Simulation summary

## Zr2MnFeIr2Al2 (P-4m2, tetragonal)
PBEsol results
lowest zone-center optical phonon frequency (negative if imaginary): 108.2 cm^-1

## HfTa6P4 (P-6m2)
MACE-MPA-0 (machine-learned potential) results
lowest zone-center optical phonon frequency (negative if imaginary): 54.04 cm^-1

## K2SrPbSn2O7 (P3)
SevenNet-0 (machine-learned potential) results
lowest zone-center optical phonon frequency (negative if imaginary): -78.15 cm^-1

## CsRbK4I6 (C2/m, monoclinic)
PET-OMat-S (machine-learned potential) results
lowest zone-center optical phonon frequency (negative if imaginary): 26.39 cm^-1

## Mg2ZrSnO6 (R3, rhombohedral)
MACE-MPA-0 (machine-learned potential) results
lowest zone-center optical phonon frequency (negative if imaginary): 177.8 cm^-1

## WHfSi3C5 (P3m1, trigonal)
PET-OMat-S (machine-learned potential) results
lowest zone-center optical phonon frequency (negative if imaginary): 53.14 cm^-1

## hexagonal lanthanum oxysulphide, biaxially strained by +3% in the (0001) plane
LDA results
lowest zone-center optical phonon frequency (negative if imaginary): 107.8 cm^-1

## Ba7GaBi2O2 (I4/mmm)
MACE-MPA-0 (machine-learned potential) results
lowest zone-center optical phonon frequency (negative if imaginary): 24.31 cm^-1

## Sr3Fe2O4F2 (I4/mmm, tetragonal)
PBEsol results
lowest zone-center optical phonon frequency (negative if imaginary): 45.25 cm^-1

## SrHfPb2O6 (P4mm, tetragonal)
SevenNet-l3i5 (machine-learned potential) results
lowest zone-center optical phonon frequency (negative if imaginary): -72.73 cm^-1

## CuY2PSe2 (I-4m2)
LDA results
lowest zone-center optical phonon frequency (negative if imaginary): 10.33 cm^-1

## In8B2AsPSb8 (C222, orthorhombic)
MACE-MPA-0 (machine-learned potential) results
lowest zone-center optical phonon frequency (negative if imaginary): 32.95 cm^-1